{"compound": "ordered Ga0.5Al0.5Sb", "space_group": "P-4m2", "system": "Pt at the Ga position (Pt_Ga), ordered alloy", "method": "DD-RSH-CAM", "nearest-neighbour Pt–Sb distance, charge state -2 [Å]": 2.57, "off-center distance of the Pt dopant, charge state -2 [Å]": 0.07}